r²SCAN run on LaPdAg2In4 (R-3m, No. 166) finished: La 5d projected DOS at the Fermi level (states/eV per La atom) = 0.85, La 4f projected DOS at the Fermi level (states/eV per La atom) = 0.13, Pd 4d projected DOS at the Fermi level (states/eV per Pd atom) = 0.20, Ag 4d projected DOS at the Fermi level (states/eV per Ag atom) = 0.064, In 5s projected DOS at the Fermi level (states/eV per In atom) = 0.046, In 5p projected DOS at the Fermi level (states/eV per In atom) = 0.44
r²SCAN run on Nb2Zn3Al3 (Pmmm) finished: Nb 4d projected DOS at the Fermi level (states/eV per Nb atom) = 0.69, Zn 3d projected DOS at the Fermi level (states/eV per Zn atom) = 0.013, Al 3p projected DOS at the Fermi level (states/eV per Al atom) = 0.16